DFT results

Calculations on triclinic Cu₂Al₂Te₂SeS (P1, #1) with DFT (PBEsol) yield a bulk modulus of 68 GPa.
With PET-MAD-S 1.6 (machine-learned potential), we obtain for tetragonal Sr₂RuN₂ (I4/mmm, #139) a bulk modulus of 67 GPa.
Calculations on rhombohedral Ca₂CuO₂Br (R3̄m, #166) with PET-OMAD-S+D3(BJ) (machine-learned potential) yield a bulk modulus of 67 GPa.
Calculations on rhombohedral Sc₂SeO (R3̄m, #166) with MACE-MPA-0 (machine-learned potential) yield a bulk modulus of 91 GPa.
With PET-OMAD-S (machine-learned potential), we obtain for tetragonal TiCuSiP (P4/nmm, #129) a bulk modulus of 138 GPa.
Calculations on monoclinic TaNi (P2₁/m, #11) with PET-OMat-S (machine-learned potential) yield a bulk modulus of 201 GPa.
Calculations on In2Al2PSb3 (R3m) with PET-OMat-S (machine-learned potential) yield a bulk modulus of 45 GPa.
Calculations on orthorhombic BaReN₃ (Cmcm, #63) with SevenNet-l3i5 (machine-learned potential) yield a bulk modulus of 73 GPa.
Calculations on orthorhombic Cd₃Hg₂S₂Te₃ (Imm2, #44) with Stillinger-Weber (force field) yield a bulk modulus of 49 GPa.
Calculations on tetragonal BaBe₂N₂ (I4/mcm, #140) with DFT (r2SCAN) yield a bulk modulus of 105 GPa.
Calculations on hexagonal RbKLiP (P6₃mc, #186) with HISS (remark: doubtful: it relaxed to a cell whose proportions differ from the given one's by over 8%) yield a bulk modulus of 11 GPa.
With PET-MAD-S 1.6 (machine-learned potential), we obtain for orthorhombic BaAu₂SiSe₄ (I222, #23) a bulk modulus of 34 GPa.
Calculations on monoclinic Hf₂SnS₆ (C2/m, #12) with rVV10 yield a bulk modulus of 37 GPa.
Calculations on tetragonal Pd₈Ga (I4/mmm, #139) with GFN1-xTB (tight binding) yield a bulk modulus of 139 GPa.
Calculations on tetragonal LaCoP (I4₁md, #109) with PET-OMat-S (machine-learned potential) yield a bulk modulus of 104 GPa.
Calculations on B4AsP3 (P-43m) with DFT (PBEsol) yield a bulk modulus of 162 GPa.
Calculations on orthorhombic VWCu₂ (Cmmm, #65) with DFT (PBEsol) yield a bulk modulus of 216 GPa.
With PET-MAD-S 1.6 (machine-learned potential), we obtain for hexagonal Y₃AuAl₃Ge₂ (P6̄2m, #189) a bulk modulus of 84 GPa.
Calculations on PdGeTe (Pmn21) with DFT (PBEsol) yield a bulk modulus of 100 GPa.
With vdW-DF2, we obtain for Sr2HgI4 (R-3m) a bulk modulus of 9 GPa.
Calculations on hexagonal ZrTaP (P6̄2m, #189) with MACE-MPA-0 (machine-learned potential) yield a bulk modulus of 201 GPa.
Calculations on rhombohedral Al₅PSb₄ (R3m, #160) with DFT (PBEsol) yield a bulk modulus of 58 GPa.
Calculations on V3FeO6 (R3) with DFT (PBEsol) (remark: doubtful: it relaxed to a cell whose proportions differ from the given one's by over 8%) yield a bulk modulus of 206 GPa.
Calculations on rhombohedral Sc₂CdO₄ (R3m, #160) with MACE-MPA-0 (machine-learned potential) yield a bulk modulus of 134 GPa.
With SevenNet-l3i5 (machine-learned potential), we obtain for Hf3AuCu2 (P4/mmm) a bulk modulus of 139 GPa.
Calculations on LiCd2InTe4 (I-42m) with optB88-vdW yield a bulk modulus of 31 GPa.
With PET-MAD-S 1.6 (machine-learned potential), we obtain for Zr3CuAl3Si2 (P-62m) a bulk modulus of 123 GPa.
With rVV10, we obtain for trigonal NbWSSe₃ (P3m1, #156) a bulk modulus of 51 GPa.
Calculations on trigonal Sr₃As₂ (P3̄m1, #164) with WC (remark: doubtful: it relaxed to a cell whose proportions differ from the given one's by over 8%) yield a bulk modulus of 26 GPa.
With DFT (PBEsol), we obtain for monoclinic Rb₂NaInI₂Cl₂ (P2/m, #10) a bulk modulus of 15 GPa.
Calculations on orthorhombic In₃NP₂ (Imm2, #44) with DFT (r2SCAN) yield a bulk modulus of 84 GPa.
Calculations on orthorhombic Ti₅In₃ (Cmmm, #65) with DFT (PBEsol) yield a bulk modulus of 111 GPa.